r²SCAN+rVV10 predicts that rhombohedral CdCl2 [No. 166] has a computed band gap energy E_g of the free-standing monolayer of 4.69 eV.
r²SCAN predicts that a (211) slab of orthorhombic YVB4 [No. 55] (YVB4 termination above YVB4) has a surface energy per unit area of 2.5 J m-2.
r²SCAN predicts that a (110) slab of cubic HfRh3B [No. 221] (a half layer of Rh termination above HfRhB) has an out-of-plane displacement of outer rhodium atoms (positive away from the slab centre) of -0.20 Å.
r²SCAN with HSE06 band edges gives a native O interstitial in γ-Ca3(PO4)2 (in the growth that favours it most) (remark: further charges may be stable) an E_form at the VBM (q = +1) of 2.06 eV, an E_form at the VBM (q = 0) of 3.41 eV, an E_form at the VBM (q = -1) of 6.78 eV and an E_form at the VBM (q = -2) of 9.63 eV.
DD-RSH-CAM gives a C dopant on an O site in B-Ta2O5 [No. 15] (site 8f at 0.11 0.45 0.97) a charge-state transition level (+4/+2) referenced to the VBM of 3.90 eV and a charge-state transition level (+4/+2) under the CBM of 1.80 eV.
r²SCAN gives a (131) slab of orthorhombic Ta5B6 [No. 65] (B termination above TaB) a work function φ of 4.4 eV.
r²SCAN gives the (100) surface of GaAl3As4 [P-43m] (ending in Al (out of GaAl) over 2 As, from the bulk band edges) an ionization potential (IP) of 5.4 eV.
r²SCAN with HSE06 band edges gives a S dopant on a Cl site in monoclinic La(CN2)Cl [No. 11] (in equilibrium with the phases into which the crystal would decompose) a defect formation enthalpy with the Fermi energy at midgap of 1.22 eV.